| formula | space group | system | method | remark | ionization energy [eV] |
|---|---|---|---|---|---|
| PtSe2Br2 | C2/m, no. 12 | two-dimensional (2D) nanosheet, 3 layers | optB88-vdW | - | 6.16 |
| LaRuSbO6 | P312 | (11-20) surface, 7.9 Å film | N12 | - | 5.11 |
| CsCuF3 | P4/mbm | (100) surface, 9.7 Å film | r²SCAN+rVV10 | - | 6.56 |
| ThCuPO | P4/nmm, no. 129 | (100) slab, 7.7 Å film | DFT-HSE06 | - | 3.42 |
| RuInO4 | P2/c, no. 13 | (010) slab, 11.4 Å film | DFT-r2SCAN | not the ground state | 5.81 |
| NiC4N2H8O4 | C2/m | sheet, 1 layer | optPBE-vdW | - | 4.97 |
| Pb4O2SBr2 | C2/m, no. 12 | (010) slab, 6.1 Å film | DFT (LDA) | - | 5.17 |
| TaMoReS6 | Cm, no. 8 | two-dimensional (2D) nanosheet, 1 layer | rev-vdW-DF2 | - | 5.77 |
| Nb2Mo3S7Se3 | - | two-dimensional (2D) nanosheet | r²SCAN+D3(BJ) | doubtful | 6.09 |
| BaAgSeF | P4/nmm, no. 129 | (100) slab, 6.5 Å film | DFT-r2SCAN | - | 3.57 |
| NaP | - | (001) film, about 10 Å thick | DFT-PBEsol | - | 2.66 |
| MgZn4Se4Te | Imm2 | (010) surface, 6.1 Å film | DFT-HSE06 | - | 5.79 |
| CaSe2O5 | C2/c, no. 15 | (001) slab, 10.7 Å film | r²SCAN+D3(BJ) | - | 6.78 |
| Sn3Se4 | C2/m, no. 12 | (110) slab, 11.5 Å film | MS-B86bl | - | 4.73 |
| Ga2TeSe | Pnma | sheet, 2 layers | HISS+SOC | - | 5.81 |
| Cs2PtF6 | Fm-3m | (110) surface, 9.5 Å film | DFT-r2SCAN | - | 6.95 |
| MgCd3S2Te2 | Cm, no. 8 | (010) slab, 4.3 Å film | DFT-r2SCAN | - | 6.05 |
| Bi2SSe2 | Pnma | (010) surface, 6.1 Å film | r²SCAN+D3(BJ)-ATM | - | 5.25 |
| K2TiBr4I2 | C2/m, no. 12 | (001) slab, 6.2 Å film | DFT-r2SCAN | - | 6.26 |
| γ-TeO2 | P212121 | (100) surface, 10.7 Å film | DFT-r2SCAN | - | 6.90 |
| AgVF6 | C2/m, no. 12 | (100) slab, 7.8 Å film | DFT-r2SCAN | - | 7.80 |
| CsInBiH | P3m1, no. 156 | (11-20) slab, 9.5 Å film | AM05 | - | 3.43 |
| Cd2Zn3S2Te3 | R3m, no. 160 | (11-20) slab, 6.3 Å film | DFT-r2SCAN | - | 5.68 |
| YInSe2 | R3m | (11-20) surface, 8.1 Å film | EV93 | - | 4.18 |
| BeCdZnTe3 | P3m1 | (11-20) surface, 6.4 Å film | WC | - | 5.39 |
| KSnH | P21/m | (010) surface, 11.4 Å film | DFT-r2SCAN | - | 3.02 |
| MgIn2Po4 | I-42m, no. 121 | (101) slab, 17.1 Å film | DFT-r2SCAN | - | 5.13 |
| MgCdZn3Te5 | R3m, no. 160 | (11-20) slab, 8.8 Å film | DFT-HSE06 | - | 5.87 |
| NaMnCl3 | R-3, no. 148 | (10-11) slab, 5.4 Å film | DFT-PBEsol | - | 5.09 |
| Sn2S3Te | - | two-dimensional (2D) nanosheet | N12 | - | 5.77 |
| CdAlAsSe | R3m | (11-20) surface, 4.1 Å film | LAK | - | 5.96 |
| Ge2PtS2Te2 | - | two-dimensional (2D) nanosheet | DFT-r2SCAN | - | 6.09 |